Calculated properties

Calculations on gallium aluminum antimonide (GaAlSb2) in I-42d with PET-OMAD-S+D3(BJ) (machine-learned potential) yield a cell volume per atom of 27.9 Å³/atom.